Simulation summary

monolayer CuInP2S6 in the CuInP2S6-type structure, -2% in-plane biaxial strain, coherent polarization reversal, lattice parameters held fixed
functional: DFT-LDA
remark: not checked against measurements
switching barrier: 151.96 meV per 10-atom cell